Calculated properties

Q: What does r2SCAN+rVV10 give for galena (PbS) [Fm-3m]?
A: The net magnetic moment μ is 0.00 μB per atom.